First-principles data

Co substituting for W at the (112)[1-10] symmetric tilt grain boundary in C11b WSi2, one solute atom per 0.82 nm²
functional: r2SCAN
remark: not checked against measurements
segregation energy at the most stable site, relative to a substitutional site in bulk WSi2 (negative = favorable segregation): -0.52 eV